First-principles data

## the reaction Ru(tmm)* → Ru(CH2C(CH)CH2)* + H* on Ru(10-11), tmm: trimethylenemethane
optB88-vdW//rev-vdW-DF2 results
remark: this method puts whole depositions too far uphill
reaction energy with each species adsorbed separately: -0.16 eV

## CH₃CHC(C)O* + O* → CH₂CHC(C)O* + OH* step on the (321) surface of Mo
optB88-vdW//rev-vdW-DF2 results
remark: not checked against measurements
reaction energy with each species adsorbed separately: 0.07 eV

## methylated amorphous SiO2 (a model of SiOCH), with 2.8 Si-CH3 and 1.4 OH per nm², carrying the product of O-H* + Ru(cymene)(chd) → O-Ru(cymene)(chd·H)*, reaction Ru(cymene)(chd·H)* + H2 → RuH(cymene)(chd·H)* + H* (with that H on an atom that held the fragment), simulation cell cross-section 1.45 nm²
optB88-vdW//r²SCAN+rVV10 results
remark: not checked against measurements; a product has no bond to the surface, and might desorb; one patch of a glass that a learned potential made; other bonds change too; the slab may have a lower form
reaction energy from the separated reactants to the adsorbed products: -0.50 eV